DFT results

compound; space group; functional; formation energy [eV per atom]
Ca4Bi3SbO14; C2/m; SevenNet-l3i5 (machine-learned potential); -1.79